First-principles data

Compound; Space group; Method; Result
tetragonal Au2CaSr4O8; I4/mmm; r2SCAN meta-GGA; volume per atom 14.6 A^3/atom
monoclinic ThPb3Na2Se6; C2/m; r2SCAN+rVV10; "Se 4p orbital occupancy per atom 4.7; occupied Se 4p band center relative to the valence band maximum -1.99 eV"
tetragonal MoVTa2; P4/mmm; r2SCAN meta-GGA; "interband part of Im ε(ω) at a photon energy of 0.5 eV 80; interband part of Im ε(ω) at a photon energy of 0.75 eV 63; interband part of Im ε(ω) at a photon energy of 1 eV 71; interband part of Im ε(ω) at a photon energy of 1.25 eV 39; interband part of Im ε(ω) at a photon energy of 1.5 eV 24; interband part of Im ε(ω) at a photon energy of 2 eV 18"
tetragonal Mn2SmGe2; I4/mmm; r2SCAN meta-GGA; "principal EFG component V_zz at the Mn site 0.14 ×10²¹ V/m²; EFG asymmetry parameter η at the Mn site 0.26; unsigned quadrupole coupling constant (QCC) of Mn 1.12 MHz; highest NQR transition frequency for Mn 0.331 MHz; principal EFG component V_zz at the Ge site 10.0 ×10²¹ V/m²; EFG asymmetry parameter η at the Ge site 0.00"
rhombohedral Pt2V3Ti3; R32; r2SCAN meta-GGA; "unsigned quadrupole coupling constant (QCC) of V 3.08 MHz; highest NQR transition frequency for V 0.659 MHz"
trigonal AlMgTlCl6; P312; r2SCAN+rVV10; "unsigned quadrupole coupling constant (QCC) of Cl 18.4 MHz; highest NQR transition frequency for Cl 10.3 MHz"
monoclinic CdNa2Ge2Se6; Cc; r2SCAN+rVV10; electron effective mass 0.61 mₑ
rhombohedral Y2PbI2; R-3m; r2SCAN+rVV10; conduction-band effective mass parallel to the ab plane 0.27 mₑ
triclinic O2RhF6; P-1; r2SCAN+rVV10; DOS at E_F 0.28 per eV per atom
monoclinic C14H12Cl2N2O2Os; C2/c; r2SCAN+rVV10 shifted to the HSE06 gap; "energy at which direct absorption first reaches 1 per micrometre 3.23 eV; calculated E_onset − E_g 0.01 eV; energy at which direct absorption first reaches 10 per micrometre 4.04 eV; linear absorption coefficient (direct transitions, 589 nm) 0.00 per μm; ideal solar cell efficiency for a 0.5 μm thick absorber with direct absorption only 2.4 %"
Li5Hf2F13; C2/m; r2SCAN shifted to the HSE06 gap; "static refractive index n(0) 1.46; high-frequency dielectric constant ε_∞ 2.14; n at 589 nm 1.47; optical birefringence (λ → ∞) 0.006; birefringence (λ = 589 nm) 0.006; Abbe value 98"
orthorhombic InZn2Mg6; Immm; r2SCAN meta-GGA; calculated bandgap 0.00 eV